DFT results

Formula; Case; Method; Remark; Result
a-InGaZnO₄ model prepared by cooling at 3 K/ps; Ga atom (bonded to 4 O at 1.85 to 1.95 Å), defect-free, quenched sample 7; r2SCAN; "such values missed their lab check; a learned potential made the glass"; "quadrupole coupling C_Q of ⁷¹Ga -13.1 MHz; field-gradient asymmetry η 0.82"
amorphous Ga₂O₃ (a-Ga₂O₃); Ga atom (bonded to 5 O at 1.90 to 1.97 Å), defect-free, quenched sample 1; HSE06 on r²SCAN geometries; "such values missed their lab check; a learned potential made the glass"; quadrupole coupling C_Q of ⁷¹Ga -12.2 MHz
amorphous indium gallium oxide with an atomic In:Ga ratio of 1:5; "Ga atom (bonded to 4 O; 3.66 Å from the defect) at an O vacancy holding one H (charge -1; as H on metal; the missing O was bonded to 3 Ga; nearest metals Ga at 1.8 Å, Ga at 1.9 Å, Ga at 2.2 Å, Ga at 3.3 Å and Ga at 3.9 Å)"; HSE06 on r²SCAN geometries; "such values missed their lab check; a learned potential made the glass; metals trap two of the electrons, and in HSE06 such forms are almost never as stable as charge +1; the sign means little, as η is near 1"; quadrupole coupling C_Q of ⁷¹Ga 14.5 MHz